Computed values

We ran r2SCAN meta-GGA on fluorite calcium fluoride and found that its c_v at 298 K is 0.835 kJ/(kg K).